cubic Rh6Ca2B [Fm-3m], neutral Rh-on-Ca antisite (Rh_Ca), 36-atom cell, from the pure elements
functional: PBEsol
ΔEf: 0.8 eV

tetragonal Sn2Fe [I4/mcm], substitutional Ir on the Fe site (Ir_Fe), 1 in 8
functional: HSE06
remark: not the ground state
mean density of states in a window of roughly ±0.4 eV centred on EF: 0.311 states/eV per atom
spin polarization near EF: 4.86 %
M_tot per cell: 17.36 μ_B
largest local magnetic moment (spin contribution): 2.969 μ_B

hexagonal Zn3YMg3 [P6_3/m], (0001) slab, 11.4 Å film
functional: r2SCAN
workfunction: 3.8 eV

orthorhombic Zn2AgMg5 [Fmmm], neutral vacancy on the Mg sublattice (V_Mg) (14-fold site), 32-atom cell, from the pure elements
functional: TM
remark: doubtful: it includes the strain energy of another functional's geometry
ΔEf: 1.5 eV

B2 AlCo [Pm-3m]
functional: r2SCAN
mean density of states in a window of roughly ±0.4 eV centred on EF: 0.459 states/eV per atom
arithmetic mean of the Voigt and Reuss shear moduli: 139.9 GPa
Young's modulus (Voigt–Reuss–Hill average): 340.3 GPa
elastic stiffness constant C11: 349.4 GPa
elastic stiffness constant C12: 124.6 GPa
elastic stiffness constant C44: 162.0 GPa
experiment: Young's modulus 294 GPa (B2)

rhombohedral Zr2Al4C5 [R-3m]
functional: rVV10
mean density of states in a window of roughly ±0.4 eV centred on EF: 0.170 states/eV per atom

orthorhombic Al5Fe6Mn [Cmmm]
functional: PBEsol
magnetization M: 0.4 μ_B/atom

cubic Rh6Sc2B [Fm-3m], (111) slab, 4.6 Å film
functional: HSEsol
mean density of states in a window of roughly ±0.2 eV centred on EF: 0.618 states/eV per atom

monoclinic SnHfSe2Te2 [C2/m]
functional: r2SCAN
remark: doubtful: it includes the strain energy of another functional's geometry
formation energy: -0.7 eV/atom

tetragonal Cu4Pd4Mn [I4/mmm], (100) slab, 7.9 Å film
functional: r2SCAN
magnetization M: 0.5 μ_B/atom

cubic Sc4C3 [I-43d]
functional: HSE06
theoretical widest gap in the density of states around EF: 1.048 eV
theoretical energy gap between occupied and unoccupied states: 1.048 eV

HfPd3 [Pm-3m], neutral Pd vacancy, 32-atom cell
functional: r2SCAN
average outward displacement of the defect's nearest neighbors: -0.033 Å
max. displacement of host atoms: 0.055 Å

orthorhombic Ga5Co2Sr [Immm], (100) slab, 9.9 Å film
functional: r2SCAN
mean density of states in a window of roughly ±0.2 eV centred on EF: 0.658 states/eV per atom

La2C2N4O [C2/c], P substituting for O, 1 in 6
functional: HSE06
ΔE_sub: 7.1 eV

monoclinic Mo2S3Te [P2/m], neutral interstitial Te (Te_i), 24-atom cell
functional: HSE06+D3(BJ)
remark: doubtful: the cell, or its vacuum, may be too small for this result
theoretical widest gap in the density of states around EF: 0.255 eV
theoretical energy gap between occupied and unoccupied states: 0.255 eV

U2N2Te [I4/mmm]
functional: r2SCAN
mean density of states in a window of roughly ±0.2 eV centred on EF: 0.672 states/eV per atom
spin polarization near EF: 100 %
largest local magnetic moment (spin contribution): 1.958 μ_B